Relaxed structures from a DFT study of an adlayer of CH3C on Rh(100)

They can include metastable forms and reference structures, such as a clean host or a free molecule. Learned potentials proposed many of the starting structures, and made any amorphous part.

A slab (C26H39Rh80), relaxed in rev-vdW-DF2 with the first 48 atoms held:
145
Lattice="10.7803 0 0 0 10.7803 0 0 0 25" pbc="T T F"
Rh 0 0 6
Rh 2.695 0 6
Rh 5.39 0 6
Rh 8.085 0 6
Rh 0 2.695 6
Rh 2.695 2.695 6
Rh 5.39 2.695 6
Rh 8.085 2.695 6
Rh 0 5.39 6
Rh 2.695 5.39 6
Rh 5.39 5.39 6
Rh 8.085 5.39 6
Rh 0 8.085 6
Rh 2.695 8.085 6
Rh 5.39 8.085 6
Rh 8.085 8.085 6
Rh 1.347 1.347 7.906
Rh 4.043 1.347 7.906
Rh 6.738 1.347 7.906
Rh 9.433 1.347 7.906
Rh 1.347 4.043 7.906
Rh 4.043 4.043 7.906
Rh 6.738 4.043 7.906
Rh 9.433 4.043 7.906
Rh 1.347 6.738 7.906
Rh 4.043 6.738 7.906
Rh 6.738 6.738 7.906
Rh 9.433 6.738 7.906
Rh 1.347 9.433 7.906
Rh 4.043 9.433 7.906
Rh 6.738 9.433 7.906
Rh 9.433 9.433 7.906
Rh 0 0 9.811
Rh 2.695 0 9.811
Rh 5.39 0 9.811
Rh 8.085 0 9.811
Rh 0 2.695 9.811
Rh 2.695 2.695 9.811
Rh 5.39 2.695 9.811
Rh 8.085 2.695 9.811
Rh 0 5.39 9.811
Rh 2.695 5.39 9.811
Rh 5.39 5.39 9.811
Rh 8.085 5.39 9.811
Rh 0 8.085 9.811
Rh 2.695 8.085 9.811
Rh 5.39 8.085 9.811
Rh 8.085 8.085 9.811
Rh 1.377 1.318 11.698
Rh 6.748 1.335 11.71
Rh 9.437 1.335 11.71
Rh 4.044 1.357 11.728
Rh 1.36 4.039 11.71
Rh 4.042 4.043 11.716
Rh 6.747 4.029 11.667
Rh 9.425 4.05 11.656
Rh 1.361 6.728 11.71
Rh 6.73 6.746 11.681
Rh 9.446 6.729 11.667
Rh 4.016 6.754 11.685
Rh 1.338 9.432 11.728
Rh 4.027 9.448 11.72
Rh 9.432 9.434 11.716
Rh 6.721 9.46 11.684
Rh 0.005 2.691 13.547
Rh 5.419 5.421 13.566
Rh 8.053 8.058 13.564
Rh 5.478 2.679 13.748
Rh 8.097 2.757 13.706
Rh 8.108 5.369 13.706
Rh 10.72 5.378 13.705
Rh 0.015 7.997 13.747
Rh 5.326 8.148 13.717
Rh 2.713 2.659 13.849
Rh 2.724 5.421 13.847
Rh 8.055 10.753 13.848
Rh 5.392 0.018 13.86
Rh 2.676 8.084 13.859
Rh 0.036 10.764 13.85
Rh 2.706 10.769 13.863
C 1.165 1.532 14.75
C 9.599 3.878 14.695
C 6.64 4.259 14.687
C 4.253 6.635 14.724
C 9.215 6.84 14.687
C 6.84 9.224 14.723
C 4.114 1.441 14.79
C 6.905 1.444 14.765
C 1.251 6.569 14.765
C 1.252 9.36 14.789
C 4.036 9.438 14.819
C 2.83 4.048 15.166
C 9.428 10.652 15.168
C 7.043 1.573 16.249
C 1.012 1.687 16.22
C 9.708 3.772 16.186
C 6.658 4.443 16.177
C 1.123 6.429 16.248
C 4.461 6.554 16.199
C 9.031 6.828 16.177
C 6.925 9.019 16.198
C 4.235 1.5 16.279
C 1.189 9.237 16.278
C 3.996 9.472 16.318
H 6.733 5.507 16.423
H 7.966 6.757 16.423
H 10.767 1.506 16.519
H 8.07 1.854 16.498
H 1.213 2.707 16.522
H 9.481 2.756 16.529
H 10.729 3.985 16.524
H 0.848 5.4 16.497
H 4.742 5.55 16.471
H 5.278 7.186 16.548
H 6.315 8.185 16.547
H 7.936 8.764 16.47
H 4.645 2.461 16.582
C 3.007 4.076 16.643
H 0.226 8.827 16.576
C 9.402 10.482 16.647
H 4.903 0.748 16.688
H 6.398 2.317 16.699
H 7.476 3.935 16.682
H 5.745 4.065 16.662
H 9.054 4.438 16.75
H 9.536 6.011 16.686
H 0.376 7.07 16.699
H 9.41 7.743 16.657
H 1.937 8.568 16.689
H 3.271 10.202 16.674
H 6.822 0.647 16.787
H 1.647 1.037 16.835
H 3.281 1.389 16.798
H 2.047 6.654 16.787
H 3.596 6.804 16.821
H 3.714 8.52 16.761
H 4.947 9.738 16.769
H 6.653 9.879 16.819
H 1.298 10.19 16.8
H 4.077 4.073 16.875
H 9.411 9.414 16.887
H 8.508 0.1 17.121
H 2.607 4.97 17.117
H 10.273 0.098 17.17
H 2.619 3.205 17.17

A slab (C26H39Rh80), relaxed in rev-vdW-DF2 with the first 48 atoms held:
145
Lattice="10.7803 0 0 0 10.7803 0 0 0 25" pbc="T T F"
Rh 0 0 6
Rh 2.695 0 6
Rh 5.39 0 6
Rh 8.085 0 6
Rh 0 2.695 6
Rh 2.695 2.695 6
Rh 5.39 2.695 6
Rh 8.085 2.695 6
Rh 0 5.39 6
Rh 2.695 5.39 6
Rh 5.39 5.39 6
Rh 8.085 5.39 6
Rh 0 8.085 6
Rh 2.695 8.085 6
Rh 5.39 8.085 6
Rh 8.085 8.085 6
Rh 1.347 1.347 7.906
Rh 4.043 1.347 7.906
Rh 6.738 1.347 7.906
Rh 9.433 1.347 7.906
Rh 1.347 4.043 7.906
Rh 4.043 4.043 7.906
Rh 6.738 4.043 7.906
Rh 9.433 4.043 7.906
Rh 1.347 6.738 7.906
Rh 4.043 6.738 7.906
Rh 6.738 6.738 7.906
Rh 9.433 6.738 7.906
Rh 1.347 9.433 7.906
Rh 4.043 9.433 7.906
Rh 6.738 9.433 7.906
Rh 9.433 9.433 7.906
Rh 0 0 9.811
Rh 2.695 0 9.811
Rh 5.39 0 9.811
Rh 8.085 0 9.811
Rh 0 2.695 9.811
Rh 2.695 2.695 9.811
Rh 5.39 2.695 9.811
Rh 8.085 2.695 9.811
Rh 0 5.39 9.811
Rh 2.695 5.39 9.811
Rh 5.39 5.39 9.811
Rh 8.085 5.39 9.811
Rh 0 8.085 9.811
Rh 2.695 8.085 9.811
Rh 5.39 8.085 9.811
Rh 8.085 8.085 9.811
Rh 1.377 1.318 11.699
Rh 6.747 1.334 11.71
Rh 9.436 1.335 11.71
Rh 4.044 1.357 11.728
Rh 1.36 4.039 11.71
Rh 4.042 4.043 11.716
Rh 6.746 4.029 11.667
Rh 9.425 4.051 11.656
Rh 1.361 6.728 11.71
Rh 6.73 6.746 11.681
Rh 9.446 6.729 11.667
Rh 4.016 6.754 11.685
Rh 1.339 9.432 11.728
Rh 4.027 9.448 11.719
Rh 9.432 9.434 11.716
Rh 6.721 9.46 11.684
Rh 0.003 2.692 13.546
Rh 5.42 5.421 13.565
Rh 8.053 8.057 13.564
Rh 5.477 2.678 13.748
Rh 8.096 2.756 13.706
Rh 8.108 5.368 13.706
Rh 10.72 5.38 13.705
Rh 0.016 7.998 13.747
Rh 5.327 8.148 13.717
Rh 2.712 2.659 13.85
Rh 2.724 5.421 13.848
Rh 0.037 10.765 13.85
Rh 8.056 10.753 13.848
Rh 5.393 0.017 13.86
Rh 2.677 8.083 13.859
Rh 2.707 10.769 13.863
C 9.597 3.88 14.694
C 6.639 4.258 14.687
C 4.254 6.634 14.724
C 9.216 6.84 14.687
C 6.84 9.224 14.723
C 4.113 1.44 14.79
C 6.903 1.443 14.765
C 1.162 1.535 14.75
C 1.252 6.571 14.764
C 1.254 9.362 14.789
C 4.037 9.437 14.818
C 2.83 4.048 15.167
C 9.428 10.652 15.167
C 7.039 1.569 16.249
C 1.004 1.693 16.219
C 9.7 3.778 16.186
C 6.656 4.438 16.177
C 1.124 6.432 16.248
C 4.463 6.551 16.199
C 9.033 6.829 16.177
C 6.927 9.017 16.197
C 4.23 1.497 16.279
C 1.192 9.241 16.278
C 3.998 9.469 16.318
H 6.735 5.501 16.427
H 7.97 6.754 16.425
H 10.758 1.513 16.515
H 8.065 1.851 16.5
H 1.204 2.714 16.519
H 9.472 2.762 16.532
H 10.72 3.991 16.528
H 0.847 5.404 16.497
H 4.741 5.546 16.469
H 5.281 7.181 16.548
H 6.321 8.179 16.544
H 7.939 8.765 16.468
H 4.637 2.459 16.584
C 3.004 4.075 16.644
H 0.23 8.832 16.578
C 9.404 10.482 16.646
H 4.899 0.747 16.689
H 6.392 2.31 16.7
H 7.47 3.925 16.682
H 5.74 4.063 16.659
H 9.045 4.445 16.744
H 9.543 6.016 16.688
H 0.38 7.075 16.699
H 9.41 7.746 16.654
H 1.94 8.571 16.688
H 3.275 10.198 16.676
H 6.82 0.641 16.784
H 1.637 1.045 16.84
H 3.274 1.383 16.795
H 2.051 6.654 16.785
H 3.599 6.802 16.823
H 3.717 8.517 16.759
H 4.951 9.734 16.768
H 6.653 9.874 16.821
H 1.304 10.194 16.798
H 4.072 4.072 16.881
H 9.412 9.415 16.886
H 8.51 0.101 17.121
H 2.602 4.968 17.119
H 10.275 0.098 17.169
H 2.614 3.203 17.169

A slab (C26H39Rh80), relaxed in rev-vdW-DF2 with the first 48 atoms held:
145
Lattice="10.7803 0 0 0 10.7803 0 0 0 25" pbc="T T F"
Rh 0 0 6
Rh 2.695 0 6
Rh 5.39 0 6
Rh 8.085 0 6
Rh 0 2.695 6
Rh 2.695 2.695 6
Rh 5.39 2.695 6
Rh 8.085 2.695 6
Rh 0 5.39 6
Rh 2.695 5.39 6
Rh 5.39 5.39 6
Rh 8.085 5.39 6
Rh 0 8.085 6
Rh 2.695 8.085 6
Rh 5.39 8.085 6
Rh 8.085 8.085 6
Rh 1.347 1.347 7.906
Rh 4.043 1.347 7.906
Rh 6.738 1.347 7.906
Rh 9.433 1.347 7.906
Rh 1.347 4.043 7.906
Rh 4.043 4.043 7.906
Rh 6.738 4.043 7.906
Rh 9.433 4.043 7.906
Rh 1.347 6.738 7.906
Rh 4.043 6.738 7.906
Rh 6.738 6.738 7.906
Rh 9.433 6.738 7.906
Rh 1.347 9.433 7.906
Rh 4.043 9.433 7.906
Rh 6.738 9.433 7.906
Rh 9.433 9.433 7.906
Rh 0 0 9.811
Rh 2.695 0 9.811
Rh 5.39 0 9.811
Rh 8.085 0 9.811
Rh 0 2.695 9.811
Rh 2.695 2.695 9.811
Rh 5.39 2.695 9.811
Rh 8.085 2.695 9.811
Rh 0 5.39 9.811
Rh 2.695 5.39 9.811
Rh 5.39 5.39 9.811
Rh 8.085 5.39 9.811
Rh 0 8.085 9.811
Rh 2.695 8.085 9.811
Rh 5.39 8.085 9.811
Rh 8.085 8.085 9.811
Rh 1.378 1.324 11.693
Rh 4.053 1.347 11.724
Rh 6.754 1.332 11.712
Rh 9.439 1.339 11.71
Rh 1.359 4.041 11.693
Rh 4.056 4.041 11.716
Rh 6.733 4.04 11.688
Rh 9.422 4.051 11.658
Rh 1.351 6.74 11.692
Rh 4.026 6.74 11.715
Rh 6.725 6.741 11.693
Rh 9.442 6.73 11.661
Rh 1.331 9.447 11.714
Rh 4.033 9.434 11.725
Rh 9.426 9.44 11.712
Rh 6.708 9.456 11.694
Rh 0.019 2.711 13.546
Rh 8.064 8.067 13.555
Rh 8.101 2.757 13.716
Rh 2.663 5.396 13.709
Rh 5.416 5.388 13.699
Rh 8.128 5.371 13.701
Rh 10.728 5.404 13.709
Rh 10.767 8.021 13.728
Rh 2.739 2.653 13.802
Rh 5.481 2.653 13.755
Rh 2.609 8.129 13.756
Rh 5.347 8.129 13.801
Rh 0.031 0.017 13.852
Rh 2.703 0.007 13.854
Rh 5.385 10.776 13.853
Rh 8.058 10.756 13.856
C 1.195 1.557 14.742
C 9.62 3.904 14.689
C 6.725 4.178 14.708
C 1.348 6.603 14.717
C 9.242 6.858 14.684
C 4.101 1.411 14.792
C 6.885 1.423 14.764
C 6.884 9.223 14.753
C 1.228 9.369 14.764
C 3.992 9.377 14.793
C 5.098 6.673 15.045
C 2.963 4.104 15.055
C 9.437 10.727 15.183
C 7.005 1.526 16.249
C 1.07 1.746 16.213
C 9.754 3.836 16.182
C 6.816 4.335 16.195
C 1.246 6.438 16.204
C 9.086 6.901 16.175
C 6.985 9.033 16.227
C 1.118 9.242 16.248
C 4.203 1.427 16.287
C 3.9 9.38 16.288
H 1.038 5.391 16.449
H 7.024 5.379 16.449
H 0.025 1.739 16.498
H 8.015 1.856 16.509
H 1.442 2.719 16.523
H 0.019 3.972 16.482
C 3.219 4.15 16.511
C 4.832 6.62 16.499
H 8.031 6.798 16.453
H 6.587 8.069 16.532
H 0.15 8.812 16.496
H 8.015 9.028 16.542
H 4.617 2.369 16.638
H 9.443 2.855 16.572
H 3.747 6.61 16.632
H 9.423 7.858 16.595
H 4.856 0.647 16.671
H 6.321 2.223 16.713
H 7.586 3.736 16.666
H 5.886 4.053 16.712
H 4.303 4.167 16.651
H 9.171 4.574 16.73
H 9.638 6.133 16.715
H 2.168 6.72 16.734
H 0.47 7.029 16.675
H 3.514 8.435 16.661
H 1.849 8.586 16.7
H 3.232 10.152 16.663
C 9.439 10.625 16.673
H 6.834 0.572 16.752
H 1.577 0.997 16.833
H 3.24 1.309 16.787
H 4.862 9.527 16.778
H 6.489 9.793 16.842
H 1.188 10.195 16.775
H 2.831 5.037 17.005
H 5.213 5.728 16.989
H 9.534 9.578 16.976
H 2.859 3.284 17.07
H 5.195 7.479 17.067
H 8.531 0.203 17.151
H 10.29 0.327 17.153

A slab (C26H39Rh80), relaxed in rev-vdW-DF2 with the first 48 atoms held:
145
Lattice="10.7803 0 0 0 10.7803 0 0 0 25" pbc="T T F"
Rh 0 0 6
Rh 2.695 0 6
Rh 5.39 0 6
Rh 8.085 0 6
Rh 0 2.695 6
Rh 2.695 2.695 6
Rh 5.39 2.695 6
Rh 8.085 2.695 6
Rh 0 5.39 6
Rh 2.695 5.39 6
Rh 5.39 5.39 6
Rh 8.085 5.39 6
Rh 0 8.085 6
Rh 2.695 8.085 6
Rh 5.39 8.085 6
Rh 8.085 8.085 6
Rh 1.347 1.347 7.906
Rh 4.043 1.347 7.906
Rh 6.738 1.347 7.906
Rh 9.433 1.347 7.906
Rh 1.347 4.043 7.906
Rh 4.043 4.043 7.906
Rh 6.738 4.043 7.906
Rh 9.433 4.043 7.906
Rh 1.347 6.738 7.906
Rh 4.043 6.738 7.906
Rh 6.738 6.738 7.906
Rh 9.433 6.738 7.906
Rh 1.347 9.433 7.906
Rh 4.043 9.433 7.906
Rh 6.738 9.433 7.906
Rh 9.433 9.433 7.906
Rh 0 0 9.811
Rh 2.695 0 9.811
Rh 5.39 0 9.811
Rh 8.085 0 9.811
Rh 0 2.695 9.811
Rh 2.695 2.695 9.811
Rh 5.39 2.695 9.811
Rh 8.085 2.695 9.811
Rh 0 5.39 9.811
Rh 2.695 5.39 9.811
Rh 5.39 5.39 9.811
Rh 8.085 5.39 9.811
Rh 0 8.085 9.811
Rh 2.695 8.085 9.811
Rh 5.39 8.085 9.811
Rh 8.085 8.085 9.811
Rh 9.441 4.065 11.643
Rh 1.37 1.312 11.69
Rh 4.034 1.345 11.717
Rh 6.744 1.335 11.693
Rh 9.441 1.338 11.703
Rh 1.374 4.032 11.712
Rh 4.062 4.044 11.73
Rh 6.757 4.043 11.698
Rh 1.367 6.732 11.705
Rh 4.032 6.724 11.705
Rh 6.728 6.744 11.691
Rh 9.437 6.72 11.682
Rh 1.32 9.424 11.728
Rh 4.008 9.429 11.717
Rh 9.416 9.436 11.713
Rh 6.701 9.465 11.682
Rh 0.028 2.673 13.56
Rh 8.158 2.751 13.594
Rh 0.024 5.338 13.627
Rh 8.019 8.107 13.553
Rh 5.475 2.583 13.668
Rh 5.467 5.409 13.691
Rh 5.281 8.122 13.729
Rh 2.73 2.651 13.84
Rh 8.194 5.414 13.848
Rh 10.732 7.962 13.768
Rh 5.306 10.732 13.812
Rh 7.979 0.031 13.859
Rh 2.752 5.422 13.851
Rh 2.614 8.079 13.865
Rh 10.739 10.749 13.864
Rh 2.625 10.763 13.855
C 1.198 1.482 14.744
C 9.576 3.934 14.67
C 6.779 9.281 14.705
C 4.14 1.428 14.766
C 6.973 1.64 14.752
C 1.234 6.545 14.767
C 4.21 6.648 14.761
C 9.127 7.037 14.796
C 1.164 9.338 14.805
C 3.968 9.436 14.809
C 6.735 5.038 15.049
C 9.348 0.014 15.181
C 2.872 4.031 15.152
C 9.84 3.804 16.14
C 4.342 1.475 16.246
C 1.147 1.583 16.229
C 7.08 1.874 16.223
C 1.098 6.405 16.25
C 4.397 6.632 16.241
C 6.849 9.176 16.191
H 0.125 3.952 16.34
C 8.981 7.048 16.284
C 1.053 9.238 16.294
C 3.869 9.489 16.306
H 8.076 2.245 16.452
H 4.735 2.447 16.527
H 9.621 2.801 16.519
C 6.742 4.867 16.523
H 0.857 5.373 16.509
H 7.919 7.051 16.53
H 0.058 8.866 16.546
H 7.876 9.005 16.491
H 5.06 0.735 16.59
H 1.212 2.616 16.557
H 6.392 2.633 16.57
C 3.061 4.047 16.626
H 4.67 5.641 16.566
H 5.202 7.294 16.566
H 6.276 8.341 16.605
H 3.173 10.268 16.616
C 9.281 0.096 16.669
H 1.95 1.035 16.73
H 0.233 1.198 16.651
H 0.327 7.025 16.685
H 1.757 8.547 16.745
H 3.487 8.568 16.732
H 6.509 10.082 16.711
H 4.135 4.059 16.843
H 9.308 4.513 16.785
H 9.416 6.179 16.782
H 2.009 6.656 16.799
H 3.524 6.9 16.841
H 9.415 7.943 16.761
H 4.807 9.688 16.818
H 1.185 10.191 16.808
H 6.908 0.995 16.854
H 3.446 1.337 16.851
H 5.873 4.322 16.916
H 7.634 4.349 16.881
H 9.405 1.137 16.99
H 6.726 5.852 17.01
H 2.686 3.162 17.142
H 2.644 4.931 17.109
H 8.321 10.586 17.084
H 10.056 10.306 17.184

A slab (C28H42Rh80), relaxed in rev-vdW-DF2 with the first 48 atoms held:
150
Lattice="10.7803 0 0 0 10.7803 0 0 0 25" pbc="T T F"
Rh 0 0 6
Rh 2.695 0 6
Rh 5.39 0 6
Rh 8.085 0 6
Rh 0 2.695 6
Rh 2.695 2.695 6
Rh 5.39 2.695 6
Rh 8.085 2.695 6
Rh 0 5.39 6
Rh 2.695 5.39 6
Rh 5.39 5.39 6
Rh 8.085 5.39 6
Rh 0 8.085 6
Rh 2.695 8.085 6
Rh 5.39 8.085 6
Rh 8.085 8.085 6
Rh 1.347 1.347 7.906
Rh 4.043 1.347 7.906
Rh 6.738 1.347 7.906
Rh 9.433 1.347 7.906
Rh 1.347 4.043 7.906
Rh 4.043 4.043 7.906
Rh 6.738 4.043 7.906
Rh 9.433 4.043 7.906
Rh 1.347 6.738 7.906
Rh 4.043 6.738 7.906
Rh 6.738 6.738 7.906
Rh 9.433 6.738 7.906
Rh 1.347 9.433 7.906
Rh 4.043 9.433 7.906
Rh 6.738 9.433 7.906
Rh 9.433 9.433 7.906
Rh 0 0 9.811
Rh 2.695 0 9.811
Rh 5.39 0 9.811
Rh 8.085 0 9.811
Rh 0 2.695 9.811
Rh 2.695 2.695 9.811
Rh 5.39 2.695 9.811
Rh 8.085 2.695 9.811
Rh 0 5.39 9.811
Rh 2.695 5.39 9.811
Rh 5.39 5.39 9.811
Rh 8.085 5.39 9.811
Rh 0 8.085 9.811
Rh 2.695 8.085 9.811
Rh 5.39 8.085 9.811
Rh 8.085 8.085 9.811
Rh 9.393 4.037 11.623
Rh 1.366 1.331 11.691
Rh 4.035 1.35 11.7
Rh 6.749 1.32 11.695
Rh 9.433 1.335 11.707
Rh 1.352 4.042 11.686
Rh 4.037 4.049 11.705
Rh 6.721 4.044 11.682
Rh 4.034 6.744 11.701
Rh 9.433 6.745 11.709
Rh 1.364 6.753 11.691
Rh 6.75 6.767 11.696
Rh 1.345 9.43 11.717
Rh 4.056 9.44 11.719
Rh 6.758 9.434 11.71
Rh 9.447 9.429 11.721
Rh 10.752 2.724 13.545
Rh 10.735 5.331 13.538
Rh 5.444 2.629 13.69
Rh 8.074 2.743 13.711
Rh 8.065 5.338 13.713
Rh 5.433 5.469 13.694
Rh 0.072 0.044 13.826
Rh 2.728 0.018 13.82
Rh 8.093 0.017 13.841
Rh 2.707 2.688 13.811
Rh 2.684 5.458 13.824
Rh 0.092 7.995 13.849
Rh 2.76 8.143 13.785
Rh 5.417 8.113 13.832
Rh 8.107 8.062 13.847
Rh 5.4 10.769 13.836
C 6.637 4.047 14.649
C 4.068 1.425 14.749
C 1.152 1.628 14.739
C 9.543 4.027 14.671
C 4.061 6.701 14.738
C 6.857 1.415 14.761
C 1.078 6.373 14.788
C 6.853 6.673 14.76
C 1.311 9.422 14.751
C 6.813 9.432 14.79
C 4.022 9.457 14.846
C 2.941 4.067 15.125
C 9.486 0.118 15.168
C 9.491 7.95 15.181
C 6.386 4.047 16.12
C 4.12 1.421 16.239
C 7.053 1.476 16.247
C 0.97 1.912 16.191
C 9.57 4.017 16.173
C 0.925 6.084 16.237
C 7.049 6.611 16.246
C 4.121 6.723 16.227
C 1.151 9.402 16.227
C 6.644 9.434 16.27
C 3.785 9.463 16.33
H 10.699 1.965 16.421
H 1.352 2.898 16.429
H 5.798 3.182 16.384
H 5.783 4.904 16.38
H 1.262 5.074 16.441
H 0.097 9.409 16.404
H 7.762 2.263 16.494
H 7.768 5.83 16.487
H 10.665 6.088 16.516
H 4.732 0.624 16.647
H 7.484 0.563 16.595
H 4.531 2.344 16.628
H 9.069 3.142 16.607
H 10.588 3.996 16.561
C 3.19 4.073 16.601
H 9.094 4.899 16.622
H 4.527 5.801 16.625
H 4.741 7.519 16.625
H 7.472 7.528 16.596
H 3.2 8.609 16.627
H 6.086 8.573 16.619
H 3.194 10.319 16.608
H 6.1 10.305 16.615
C 9.53 0.257 16.662
H 3.131 1.328 16.692
H 3.133 6.829 16.681
C 9.525 7.814 16.676
H 1.542 8.506 16.716
H 4.265 4.059 16.781
H 7.253 4.055 16.788
H 7.585 9.428 16.822
H 1.557 10.261 16.764
H 1.414 1.204 16.906
H 6.192 1.639 16.888
H 6.191 6.438 16.888
H 1.443 6.752 16.942
H 9.205 1.251 16.977
H 9.171 6.831 16.995
H 4.639 9.473 16.998
H 10.509 0.114 17.106
H 2.797 3.207 17.133
H 2.819 4.957 17.115
H 10.505 7.933 17.125
H 8.864 8.524 17.183
H 8.852 10.347 17.176

A slab (C28H42Rh80), relaxed in rev-vdW-DF2 with the first 48 atoms held:
150
Lattice="10.7803 0 0 0 10.7803 0 0 0 25" pbc="T T F"
Rh 0 0 6
Rh 2.695 0 6
Rh 5.39 0 6
Rh 8.085 0 6
Rh 0 2.695 6
Rh 2.695 2.695 6
Rh 5.39 2.695 6
Rh 8.085 2.695 6
Rh 0 5.39 6
Rh 2.695 5.39 6
Rh 5.39 5.39 6
Rh 8.085 5.39 6
Rh 0 8.085 6
Rh 2.695 8.085 6
Rh 5.39 8.085 6
Rh 8.085 8.085 6
Rh 1.347 1.347 7.906
Rh 4.043 1.347 7.906
Rh 6.738 1.347 7.906
Rh 9.433 1.347 7.906
Rh 1.347 4.043 7.906
Rh 4.043 4.043 7.906
Rh 6.738 4.043 7.906
Rh 9.433 4.043 7.906
Rh 1.347 6.738 7.906
Rh 4.043 6.738 7.906
Rh 6.738 6.738 7.906
Rh 9.433 6.738 7.906
Rh 1.347 9.433 7.906
Rh 4.043 9.433 7.906
Rh 6.738 9.433 7.906
Rh 9.433 9.433 7.906
Rh 0 0 9.811
Rh 2.695 0 9.811
Rh 5.39 0 9.811
Rh 8.085 0 9.811
Rh 0 2.695 9.811
Rh 2.695 2.695 9.811
Rh 5.39 2.695 9.811
Rh 8.085 2.695 9.811
Rh 0 5.39 9.811
Rh 2.695 5.39 9.811
Rh 5.39 5.39 9.811
Rh 8.085 5.39 9.811
Rh 0 8.085 9.811
Rh 2.695 8.085 9.811
Rh 5.39 8.085 9.811
Rh 8.085 8.085 9.811
Rh 9.409 4.048 11.597
Rh 1.368 1.331 11.688
Rh 4.043 1.35 11.712
Rh 6.729 1.325 11.703
Rh 9.43 1.34 11.705
Rh 1.361 4.043 11.69
Rh 4.043 4.036 11.706
Rh 6.73 4.042 11.712
Rh 4.046 6.725 11.711
Rh 1.369 6.754 11.687
Rh 6.727 6.758 11.701
Rh 9.43 6.752 11.704
Rh 1.341 9.435 11.714
Rh 4.045 9.425 11.72
Rh 6.751 9.431 11.714
Rh 9.44 9.437 11.711
Rh 10.742 2.759 13.524
Rh 10.762 5.362 13.536
Rh 8.118 2.723 13.629
Rh 8.13 5.366 13.62
Rh 8.082 0.015 13.833
Rh 0.07 0.086 13.842
Rh 2.671 2.623 13.836
Rh 5.429 2.635 13.802
Rh 2.699 5.393 13.821
Rh 5.445 5.433 13.803
Rh 0.045 8.053 13.815
Rh 2.701 8.06 13.823
Rh 5.369 8.094 13.826
Rh 8.064 8.069 13.828
Rh 2.74 10.723 13.784
Rh 5.391 10.753 13.823
C 9.454 4.054 14.637
C 6.909 1.487 14.734
C 1.145 6.485 14.719
C 6.923 6.581 14.743
C 1.292 9.445 14.748
C 4.038 1.367 14.773
C 1.056 1.697 14.776
C 4.047 6.673 14.784
C 4.013 9.408 14.835
C 6.782 9.43 14.78
C 2.835 4.016 15.147
C 5.732 4.032 15.079
C 9.465 0.119 15.171
C 9.458 7.984 15.157
C 9.493 4.076 16.14
C 7.034 1.494 16.214
C 0.849 2.006 16.213
C 0.908 6.19 16.16
C 7.037 6.583 16.224
C 1.132 9.471 16.224
C 4.055 1.355 16.265
H 10.628 6.145 16.339
C 4.053 6.658 16.276
C 3.765 9.395 16.315
C 6.618 9.43 16.26
H 10.579 1.983 16.447
H 1.148 3.029 16.406
H 1.263 5.198 16.403
H 0.078 9.462 16.401
H 7.704 2.286 16.544
C 6.114 4.032 16.512
H 10.507 4.103 16.539
H 7.446 0.578 16.581
H 4.426 2.295 16.649
H 9.021 3.195 16.597
C 3.049 4.005 16.631
H 7.201 4.023 16.603
H 8.995 4.956 16.564
H 4.434 5.716 16.643
H 7.686 5.784 16.575
H 7.46 7.496 16.586
H 3.169 8.539 16.578
H 6.08 8.555 16.608
H 3.177 10.245 16.61
H 6.057 10.291 16.606
C 9.489 0.256 16.669
H 4.683 0.578 16.692
H 3.058 1.228 16.696
H 3.055 6.764 16.706
H 4.668 7.434 16.725
C 9.493 7.842 16.653
H 1.518 10.373 16.707
H 6.109 1.62 16.758
H 4.113 4.026 16.834
H 6.104 6.475 16.758
H 1.54 8.616 16.768
H 7.559 9.443 16.808
H 1.33 6.885 16.902
H 9.129 1.236 16.987
H 1.358 1.368 16.953
H 9.178 6.843 16.963
H 4.612 9.378 16.992
H 10.467 0.144 17.124
H 2.683 3.115 17.136
H 5.757 3.17 17.073
H 5.775 4.907 17.065
H 10.466 7.994 17.106
H 2.649 4.867 17.166
H 8.803 8.52 17.165
H 8.83 10.324 17.175
